Relaxed structures from a DFT study of the aqueous cleavage of the Si-O bond of Si(CH3)F2-OSiH3 (a cluster model of a low-k organosilicate) by HF with H3O⁺; 3 further explicit waters, its parts already together

They can include metastable forms and fragments. Learned potentials proposed many of the starting structures.

The reactants' complex (1 C, 3 F, 16 H, 5 O and 2 Si atoms, charge +1, singlet), relaxed in B3LYP-D4 in a continuum of water:
27
pbc="F F F"
C 0.93 2.527 2.704
Si 0.764 1.313 1.358
F 1.726 0.033 1.609
F 1.335 1.908 -0.034
O -0.702 0.747 1.065
Si -2.328 0.549 1.311
F 2.474 -1.416 -2.031
O -0.986 -2.319 -0.381
O 1.136 0.458 -2.501
O 1.453 -2.307 0.075
O -1.353 -0.506 -2.4
H 0.592 2.084 3.655
H 1.978 2.848 2.814
H 0.308 3.411 2.491
H -2.981 0.463 -0.013
H -2.841 1.719 2.06
H -2.548 -0.69 2.085
H 1.84 -0.504 -2.265
H -1.298 -3.192 -0.666
H -1.169 -1.703 -1.135
H 0.398 -2.327 -0.115
H 1.233 1.095 -1.767
H 0.183 0.153 -2.48
H 1.908 -1.973 -0.778
H 1.617 -1.628 0.761
H -1.631 -0.884 -3.251
H -2.04 0.143 -2.173

The products' complex (1 C, 3 F, 16 H, 5 O and 2 Si atoms, charge +1, singlet), relaxed in B3LYP-D4 in a continuum of water:
27
pbc="F F F"
C -0.053 2.336 -1.277
Si -0.139 0.757 -2.171
F -1.088 -0.34 -1.503
F -0.729 0.947 -3.649
O 1.23 -0.199 0.688
Si 2.696 0.518 1.009
F 1.273 0.046 -2.4
O 0.887 -2.683 -0.262
O -1.611 -2.522 0.933
O -2.8 1.484 0.789
O -1.107 -0.18 1.797
H -1.028 2.844 -1.336
H 0.199 2.176 -0.22
H 0.71 2.984 -1.737
H 3.473 0.691 -0.241
H 2.376 1.835 1.602
H 3.482 -0.301 1.965
H -0.75 -2.726 0.494
H -1.752 0.489 1.369
H 0.898 -2.746 -1.231
H 1.502 -3.368 0.046
H -2.391 2.329 0.54
H -1.726 -3.2 1.617
H -3.179 1.141 -0.037
H 1.196 -1.122 0.315
H -1.385 -1.132 1.501
H -0.183 -0.055 1.397

An intermediate (1 C, 3 F, 16 H, 5 O and 2 Si atoms, charge +1, singlet), relaxed in B3LYP-D4 in a continuum of water:
27
pbc="F F F"
C -3.052 0.02 1.547
Si -1.903 -0.239 0.109
F -1.609 -1.733 -0.512
F -0.558 -0.558 1.237
O -0.967 1.014 -0.549
Si -1.483 2.233 -1.577
F -3.099 0.012 -1.097
O 1.549 -1.899 1.057
O 1.848 -1.74 -1.547
O 2.923 0.303 1.49
O 1.605 0.758 -0.746
H -4.063 0.317 1.239
H -2.644 0.792 2.22
H -3.123 -0.909 2.137
H -0.366 3.206 -1.607
H -2.697 2.883 -1.039
H -1.721 1.725 -2.945
H 0.607 0.864 -0.562
H 1.699 -2.011 0.064
H 2.199 -1.182 1.339
H 0.642 -1.44 1.134
H 2.677 -2.026 -1.967
H 1.13 -2.098 -2.097
H 2.689 0.795 2.295
H 3.892 0.346 1.422
H 1.721 -0.149 -1.175
H 2.102 0.715 0.131

An intermediate (1 C, 3 F, 16 H, 5 O and 2 Si atoms, charge +1, singlet), relaxed in B3LYP-D4 in a continuum of water:
27
pbc="F F F"
C 0.901 0.632 -1.304
Si 1.136 -0.941 -0.37
F 2.626 -1.547 -0.11
F -0.066 -1.559 0.527
O 1.553 0.117 1.266
Si 3.043 0.359 2.031
F 0.853 -2.039 -1.619
O -2.558 0.108 -1.695
O -2.719 0.205 0.795
O -0.561 1.396 2.065
O -1.773 -2.18 -2.413
H 0.199 1.292 -0.772
H 0.528 0.453 -2.322
H 1.864 1.164 -1.367
H 2.799 1.403 3.05
H 4.02 0.816 1.022
H 3.48 -0.902 2.661
H -1.873 -2.312 -3.37
H -2.601 0.163 -0.639
H -1.916 0.771 -2.007
H 0.752 0.633 1.615
H -3.511 0.696 1.064
H -1.96 0.653 1.241
H -0.502 2.344 1.857
H -0.684 1.354 3.029
H -0.812 -2.246 -2.235
H -2.22 -0.833 -1.999
